Simulation summary

| compound | space group | system | experimental value | theory | remark | result |
|---|---|---|---|---|---|---|
| BeSiO3 | C222_1 | - | - | DFT (r2SCAN) | - | mass per unit volume 3.04 g/cm^3; signed distance to the hull of all other phases (positive above) 141 meV per atom; cohesive energy (E_coh) 6.27 eV atom⁻¹ |
| NaGaTe2 | I-42d | - | - | DFT (PBE) | - | theoretical E_g^dir 1.40 eV |
| Th2Ta3O11 | Cm | - | - | DFT (r2SCAN) | - | mass per unit volume 8.94 g/cm^3; signed distance to the hull of all other phases (positive above) 112 meV per atom; cohesive energy (E_coh) 7.56 eV atom⁻¹ |
| Re2Nb2N3 | P6_3/mmc | - | - | DFT (PBE) | - | shear modulus μ 212 GPa; modulus of elasticity 528 GPa |
| ScHoO3 | Cmcm | - | - | optB86b-vdW | 4f moments left out | net magnetic moment μ 0.00 Bohr magnetons per atom |
| TiO2 | P-3m1 | - | TiO2 (tetragonal): formation enthalpy -945.4 kJ/mol, or -3.266 eV/atom (298 K) | r2SCAN+rVV10 | - | heat of formation -3.20 eV atom⁻¹ |
| Fe2Sr3SiO8 | Pmc2_1 | - | - | r2SCAN linear response, Monte Carlo | - | AFM transition temperature T_N from linear-response J_ij 604 K |
| CrAsTe | Pmn2_1 | - | - | DFT (PBE) | - | heat of formation -0.12 eV atom⁻¹ |
| AlGaBe2O5 | C2 | - | - | hybrid DFT (HSE06) | - | theoretical E_g^dir 6.53 eV |
| Mn4Na5O10 | P1 | - | - | r2SCAN+U | - | cell volume per atom 10.5 Å^3/atom |
| Lu2O3 | R-3c | no spin | Lu2O3 (body-centred cubic, Ia-3): formation enthalpy -448.9 kcal/mol (298.15 K) | r2SCAN+U | - | heat of formation -3.90 eV atom⁻¹ |
| ZnMgS2 | P-4m2 | - | - | hybrid DFT (HSE06) | - | theoretical electronic band gap 3.76 eV |